Calculated properties

- Mg4Hf4Sb3As (Amm2): r2SCAN+rVV10 (remark: doubtful: it includes the strain energy of another functional's geometry) energy relative to the composition-weighted average of MgHfSb and MgHfAs in their I4/mmm forms 14.40 meV per atom
- ordered MgHfSb0.25As0.75 (Amm2): optB88-vdW (remark: doubtful: it includes the strain energy of another functional's geometry) energy relative to the composition-weighted average of MgHfSb and MgHfAs in their I4/mmm forms 14.05 meV per atom